DFT results

When a neutral Sn-on-Mg antisite (10-fold site) in Mg6 Sn3 Sr2 in P31m (calculated in a cell of 33 atoms) is calculated with HSE06 hybrid DFT, the electronic density of states near the Fermi level (within about 0.4 eV) is 0.244 states/eV per atom.